First-principles data

Q: What does r2SCAN meta-GGA give for BaSi2 [P-3m1] (lattice parameters set to CaSi2 values) (remark: doubtful)?
A: The bare in-plane plasma frequency ωp,ab is 5.005 eV.